First-principles data

PET-OMat-S (machine-learned potential) run on hafnium titanium nickel silicide (HfTi₂NiSi₄) (No. 6), (010) plane strained biaxially by -3% finished: E(ε) − E(0) = 20.00 meV atom⁻¹, mean in-plane stress σ∥ (positive = tensile) = -7.609 GPa
rigid-ion Morse (force field) run on magnesium manganese oxide (Mg₄MnO₅) (No. 166), +1.6% [0001] uniaxial strain, lateral dimensions fixed finished: E(ε) − E(0) = 2.230 meV atom⁻¹, σ_uniaxial (tensile > 0) = 4.544 GPa
HSE06 run on hafnium tungsten oxide (HfWO₄) (No. 4), applied [100]–[010] shear of +4.5% (remark: doubtful: it includes the strain energy of another functional's geometry) finished: E(ε) − E(0) = 6.343 meV atom⁻¹
PET-OMat-S (machine-learned potential) run on scandium selenide (Sc₂Se₃) (No. 62), (100) plane strained biaxially by +1% finished: E(ε) − E(0) = 1.558 meV atom⁻¹, mean in-plane stress σ∥ (positive = tensile) = 1.143 GPa
LDA run on WO3 (P4/nmm), +0.8% biaxial strain in the (001) plane finished: E(ε) − E(0) = 2.271 meV atom⁻¹, mean in-plane stress σ∥ (positive = tensile) = 3.957 GPa
GFN1-xTB (tight binding) run on In5P4As (R3m), +3% biaxial strain in the (0001) plane finished: E(ε) − E(0) = 16.28 meV atom⁻¹, mean in-plane stress σ∥ (positive = tensile) = 3.183 GPa
MACE-MPA-0+D3(BJ) (machine-learned potential) run on lithium indium oxide (LiInO₂) (No. 141), (001) plane strained biaxially by -1.5% finished: E(ε) − E(0) = 4.082 meV atom⁻¹, mean in-plane stress σ∥ (positive = tensile) = -4.112 GPa
PET-OMat-S (machine-learned potential) run on scandium manganese tin silicide (ScMn₆Sn₃Si₃) (No. 187), (0001) plane strained biaxially by +2.4% finished: E(ε) − E(0) = 13.66 meV atom⁻¹, mean in-plane stress σ∥ (positive = tensile) = 5.687 GPa
MACE-MPA-0 (machine-learned potential) run on Co₃Ag intermetallic (No. 44), applied [001]–[010] shear of +3% finished: E(ε) − E(0) = 0.452 meV atom⁻¹, stress in shear = 0.424 GPa
MACE-MPA-0 (machine-learned potential) run on RuCuAl₂ intermetallic (No. 67), +2.4% [100] uniaxial strain, lateral dimensions fixed finished: E(ε) − E(0) = 7.650 meV atom⁻¹, σ_uniaxial (tensile > 0) = 7.231 GPa
rev-vdW-DF2 run on tin lead oxide (SnPb₃O₄) (No. 107), (001) plane strained biaxially by +2.4% finished: E(ε) − E(0) = 7.632 meV atom⁻¹, mean in-plane stress σ∥ (positive = tensile) = 2.575 GPa
PET-OMAD-S (machine-learned potential) run on GeSi₂O₆ (No. 5), biaxially strained by +1.6% in the (100) plane, cell otherwise fixed finished: E(ε) − E(0) = 1.911 meV atom⁻¹, mean in-plane stress σ∥ (positive = tensile) = 1.470 GPa
PBE run on antiperovskite Li₃OCl, (111) plane strained biaxially by +1.5% finished: E(ε) − E(0) = 2.136 meV atom⁻¹, mean in-plane stress σ∥ (positive = tensile) = 1.819 GPa
MACE-MPA-0 (machine-learned potential) run on SrFe₂P₄O₁₄ (No. 2), biaxially strained by +3% in the (001) plane, cell otherwise fixed (remark: not the ground state) finished: E(ε) − E(0) = 13.79 meV atom⁻¹, mean in-plane stress σ∥ (positive = tensile) = 5.471 GPa
PBEsol run on lead cadmium sulfide (PbCd₂S₃) (No. 9), uniaxially strained by -3.6% along [010] finished: E(ε) − E(0) = 0.898 meV atom⁻¹, σ_uniaxial (tensile > 0) = -0.327 GPa
PBEsol run on Zn₂SeTe (No. 160), biaxially strained by +2.4% in the (0001) plane, cell otherwise fixed finished: E(ε) − E(0) = 9.517 meV atom⁻¹